{"compound": "CH3CCC(CH3)O on Co/Si-terminated CoSi2(110)", "method": "optB88-vdW//rev-vdW-DF2", "remark": "the same calculation in rev-vdW-DF2 missed its lab check on binding energies", "harmonic free energy of adsorption at 10 Pa (200 °C) [eV]": -1.52, "harmonic free energy of adsorption at 10 Pa (300 °C) [eV]": -1.20, "harmonic free energy of adsorption at 10 Pa (400 °C) [eV]": -0.88}
{"compound": "adlayer of Cp on Si-terminated C49-TiSi2(021) (axes a < c < b)", "system": "in-plane cell area 1.9 nm²", "method": "optB88-vdW//rev-vdW-DF2", "remark": "not checked against measurements", "mean formation energy per adsorbate (3.7 per nm², against CH4(g) and H2(g)) [eV]": 5.43, "mean formation energy per adsorbate (4.2 per nm², against CH4(g) and H2(g)) [eV]": 5.51, "mean formation energy per adsorbate (4.7 per nm², against CH4(g) and H2(g)) [eV]": 5.71, "mean formation energy per adsorbate (5.3 per nm², against CH4(g) and H2(g)) [eV]": 5.89}
{"compound": "V_Si near the interface of 4H-SiC with SiO2 on both polar c-plane faces", "system": "0.7 Å into the 4H-SiC from interface 1, the Si face, (0001), of 4H-SiC against SiO2, at a site bonded to 3 C + 1 O, Fermi level at the VBM of 4H-SiC, against Si", "method": "r²SCAN", "remark": "one site in one model; not converged with the cell's size; not checked against measurements", "formation energy (charge -2) [eV]": 10.44, "formation energy (charge -3) [eV]": 12.89, "formation energy (charge -4) [eV]": 15.94}
{"compound": "amorphous 1:3:2 indium-gallium-zinc oxide", "system": "O atom (neighbours Ga at 1.83 Å (which has 4 O), Zn at 1.97 Å (3 O), In at 2.12 Å (5 O); H at 2.08 Å; 2.08 Å from the defect) at an O vacancy holding two H (charge +1; as two H on metals; the missing O was bonded to 1 In, 1 Ga and 2 Zn; nearest metals Ga at 1.7 Å, Zn at 1.9 Å, Zn at 2.3 Å, In at 2.8 Å and Zn at 3.5 Å)", "method": "r²SCAN", "remark": "a learned potential made the glass; this form is never the stable one in HSE06", "net s spin on the atom (in its PAW sphere) [electrons]": 0.013, "net p spin on the atom (in its PAW sphere) [electrons]": 0.173}
{"compound": "atomic nitrogen adsorbed on copper (111)", "method": "rev-vdW-DF2", "remark": "this method missed its lab check", "formation energy (against NH3(g) and H2(g)) [eV]": 2.13}
{"compound": "the gas-phase dissociative electron attachment e⁻ + SiI(OMe) → Si(OMe) + I⁻", "method": "CCSD(T)//ωB97X-D3(BJ)", "remark": "not checked against measurements", "thermochemical threshold energy at 0 K [eV]": 0.14}
{"compound": "In adatom on suspended graphene with a 5-7 tilt grain boundary (misorientation angle 21.8°)", "system": "adsorbed state, 96-atom supercell of the sheet", "method": "r²SCAN+rVV10", "work function (on the atom's side) [eV]": 3.82}
{"compound": "amorphous 5:1:3 indium-gallium-zinc oxide", "system": "O atom (bonded to 1 In, 1 Ga and 2 Zn; 3.87 Å from the defect) at an O vacancy holding one H (charge -1; as H on metal; the missing O was bonded to 3 In and 1 Zn; nearest metals In at 1.7 Å, Zn at 2.1 Å, In at 2.5 Å, In at 2.6 Å and In at 3.4 Å)", "method": "HSE06 on r²SCAN geometries", "remark": "such values missed their lab check; a learned potential made the glass; it may ionize in a larger cell; metals trap two of the electrons, and in HSE06 such forms are almost never as stable as charge +1; the sign means little, as η is near 1", "quadrupole coupling C_Q of ¹⁷O [MHz]": 2.49}
{"compound": "a-SiO2 (4.1 OH/nm²)", "system": "reaction [C4H7O2]* + HfCl4 → Cl* + [C4H7O2]HfCl3 at a full inhibitor layer of butanoic acid (bound by nPrCOOH + OH* → C4H7O2* + H2O; 3.4 per nm²), lateral cell area 1.45 nm², under 10 Pa of gas", "method": "transition-state theory on ωB97M-V//r²SCAN+rVV10", "remark": "not checked against measurements; an unconfirmed saddle; one patch of a glass that a learned potential made; the slab has a lower form; with estimated vibrations", "Arrhenius activation energy of the reaction from the adsorbed state (250 °C) [eV]": 1.53, "log10 of the rate constant of the reaction from the adsorbed state in s⁻¹ (250 °C)": -1.6, "log10 of the reverse rate constant in s⁻¹ (250 °C)": 2.4, "log10 of the reaction probability per collision (250 °C)": -2.7}
{"compound": "BNB adsorbed on Ru(0001)", "method": "rev-vdW-DF2", "remark": "this method missed its lab check", "formation energy (against BH3(g), NH3(g) and H2(g)) [eV]": -3.01}
{"compound": "interstitial oxygen in amorphous indium zinc oxide (In:Zn = 1:5)", "system": "at a site where it rests at charge 0 as a peroxide ion, with O bonded to Zn at 1.99 Å, Zn at 2.01 Å, Zn at 2.30 Å, and O bonded to Zn at 1.96 Å, Zn at 2.05 Å, Fermi level at the conduction band minimum, against ½O2", "method": "HISS", "remark": "a learned potential made the glass; not checked against measurements, and a related check on crystals missed; a single hole may be bound too weakly; one site in one model", "formation energy (charge -1) [eV]": 0.58}
{"compound": "Cu_3 on clean ZrN(100)", "system": "putative global minimum, unreacted with the surface", "method": "RPBE", "remark": "the same calculation in r2SCAN+rVV10 missed its lab check", "binding energy per atom against isolated adatoms (positive if bound) [eV]": 0.27, "energy to detach one atom as an isolated adatom [eV]": 0.62, "energy per atom relative to the bulk metal [eV]": 0.96, "binding energy per atom against free atoms (positive if bound) [eV]": 2.08}
{"compound": "gaseous RuI(CO)3", "system": "name: tricarbonyliodoruthenium", "method": "CCSD(T)//ωB97X-D3(BJ)", "remark": "not checked against measurements", "vertical ionization energy [eV]": 8.45, "adiabatic ionization energy [eV]": 7.79, "adiabatic electron affinity [eV]": 3.01}
{"compound": "Al(CH3)Cl2 on Al/Co-terminated CoAl(110)", "method": "detailed balance with unit sticking on RPBE//rev-vdW-DF2", "remark": "the same calculation in rev-vdW-DF2 missed its lab check on binding energies; some starts fell apart, so it may be short-lived", "log10 of the desorption rate constant in s⁻¹ (200 °C)": 9.4, "log10 of the desorption rate constant in s⁻¹ (300 °C)": 10.7, "log10 of the desorption rate constant in s⁻¹ (400 °C)": 11.5}
{"compound": "clean Si0.5Ge0.5(001)-(2×1) with ain-plane = a_Si (ε = −2.0%)", "system": "reaction Si2H6(g) → Si2H5* + H* (dissociative adsorption) at the two atoms of one dimer (bare Ge and bare Ge), A = 2.36 nm² per surface cell", "method": "RPBE//r²SCAN+rVV10", "remark": "not checked against measurements; one random arrangement of the alloy", "adsorption energy before reaction (negative if bound) [eV]": 0.19, "reaction energy (from the separated reactants to the product) [eV]": -0.74}
{"compound": "nitrogen atom replacing selenium in a free-standing InSe monolayer", "method": "HSE", "most stable charge with Fermi level in mid gap [e]": 0.00, "highest stable charge [e]": 1, "lowest stable charge [e]": -1}
{"compound": "alpha-quartz germania", "system": "B-on-Ge substitution (BGe), most stable geometry for each charge state", "method": "HSE", "remark": "the supercell may bias an open shell's anisotropy; not checked against measurements", "slope of the formation energy with tensile biaxial strain in the (001) plane (charge 0) [meV/%]": 27, "slope of the formation energy with tensile strain under uniaxial stress along [100] (charge 0, minimum over orientations) [meV/%]": -2, "slope of the formation energy with tensile strain under uniaxial stress along [100] (charge 0, maximum over orientations) [meV/%]": 31}
{"compound": "interstitial hydrogen in amorphous indium zinc oxide (In:Zn = 1:2)", "method": "HISS", "remark": "a learned potential made the glass; not checked against measurements; only 5 of 28 sites gave a value; in r2SCAN it would probably ionise first at some sites; a larger cell would probably lower r2SCAN's barrier at most sites", "standard deviation over sites of the lowest single-hop barrier (charge -1, from H on metal to a hydroxyl) [eV]": 0.14}
{"compound": "wurtzite CoO(0001) with 5.7 bridging OH per nm² (a model of cobalt's native oxide)", "system": "MoCl5 adsorbed on a full inhibitor layer of butanethiol (bound by BuSH + OH* → C4H9S* + H2O; 5.7 per nm²), less one molecule per cell,, 1.40 nm² cell", "method": "transition-state theory on r²SCAN+rVV10", "remark": "not checked against measurements; it binds more strongly between the inhibitors; its electronic state is in doubt; rates may be too high at low temperature; the adsorbed precursor has a lower state, perhaps behind a barrier; the adsorbed precursor is ionized, so this holds only at about one per cell; with estimated vibrations", "Arrhenius activation energy of molecular desorption (400 °C) [eV]": 0.93, "log10 of the prefactor of molecular desorption in s⁻¹ (400 °C)": 16.4, "log10 of the rate constant of molecular desorption in s⁻¹ (250 °C)": 7.4, "log10 of the rate constant of molecular desorption in s⁻¹ (400 °C)": 9.4, "log10 of the rate constant of molecular desorption in s⁻¹ (550 °C)": 10.6}
{"compound": "bixbyite indium(III) oxide", "space_group": "No. 206", "system": "Zn–vacancy defect pair (ZnIn–VIn), charge -1, spin 1/2, on the In site with 6 O at a mean 2.18 Å and the In site with 6 O at a mean 2.19 Å, about C1 symmetry, nucleus: O with 4 In at 2.16 to 2.26 Å, 3.62 Å from the atom with the most spin", "method": "r²SCAN on HSE06 geometries", "remark": "in a test radical the isotropic part was over 25% off the all-electron value", "isotropic ¹⁷O hyperfine coupling a [MHz]": -5.93, "axial ¹⁷O hyperfine coupling b (A∥ = a + 2b) [MHz]": -3.33}
{"compound": "the gas-phase protolysis Rh(C2H4)2Cp + HI → Rh(C2H4)2I + CpH", "method": "ωB97M-V//ωB97X-D3(BJ)", "remark": "this method missed its lab check on transition metals' reaction enthalpies", "reaction enthalpy at 298 K [kJ/mol]": 70.2, "Gibbs energy of reaction at 100 °C and 1 bar [kJ/mol]": 57.9, "Gibbs energy of reaction at 200 °C and 1 bar [kJ/mol]": 54.8, "Gibbs energy of reaction at 300 °C and 1 bar [kJ/mol]": 51.9, "Gibbs energy of reaction at 400 °C and 1 bar [kJ/mol]": 49.1}
{"compound": "amorphous InGaZnO4 generated with a cooling rate of 3 K/ps", "system": "O atom (bonded to 2 In, 1 Ga and 1 Zn; 3.96 Å from the defect) at interstitial H (charge +1; as a hydroxyl; nearest metals Ga at 2.5 Å, Ga at 2.6 Å, In at 2.6 Å, In at 2.7 Å and In at 2.7 Å)", "method": "LAK on r²SCAN geometries", "remark": "such values missed their lab check; a learned potential made the glass; the sign means little, as η is near 1", "quadrupole coupling C_Q of ¹⁷O [MHz]": -3.10}
{"compound": "gaseous Mo(MeCp)(CO)", "system": "name: carbonyl(methylcyclopentadienyl)molybdenum", "method": "ωB97M-V//ωB97X-D3(BJ)", "remark": "a ground state's spin is unsure", "Mo 4d share of the extra electron's orbital in the relaxed anion [%]": 52, "C 2p share of the extra electron's orbital in the relaxed anion [%]": 31, "O 2p share of the extra electron's orbital in the relaxed anion [%]": 6, "share of the extra electron's orbital in the relaxed anion that lies outside the free atoms' occupied shells [%]": 10, "root-mean-square radius of the extra electron's orbital in the relaxed anion [Å]": 2.0}
{"compound": "(111)-oriented TiN with O on every N site of the next growth layer and H attached to one of every three such O atoms", "system": "Cl atom (bonded to Mo, and to Ti of the surface; accepting an H bond from O; one of 2 alike) of intact adsorbed MoCl5, at a coverage of 1.08/nm²", "method": "r²SCAN ΔSCF on r²SCAN+rVV10 geometries", "remark": "not checked against measurements; an idealized termination; may be in another magnetic state; a bond of the surface opens", "core-level Cl 2p3/2 binding-energy shift (relative to Cl bonded to H in gaseous HCl, after adding the adsorbate-free surface's work function) [eV]": -5.95, "initial-state part of the Cl 2p3/2 shift (relative to Cl bonded to H in gaseous HCl, after adding the adsorbate-free surface's work function) [eV]": -1.84, "final-state (screening) part of the Cl 2p3/2 shift (relative to Cl bonded to H in gaseous HCl, after adding the adsorbate-free surface's work function) [eV]": -4.11}